First-principles data

HSE06 predicts that the N-Ti pair (NO–TiIn) in bixbyite indium(III) oxide in Ia-3, No. 206 (charge +1, spin 1/2, on the In site with 6 O at a mean 2.19 Å, about C1 symmetry, nucleus: In with 5 O at 2.14 to 2.22 Å and 1 N at 2.21 Å, 2.21 Å from the atom with the most spin) (remark: this charge is never the stable one; the isotropic part lacks core polarization) has an isotropic hyperfine coupling constant a_iso for ¹¹⁵In of -152 MHz and an axial component of the ¹¹⁵In hyperfine tensor, (A∥ − a_iso)/2 of -1.47 MHz.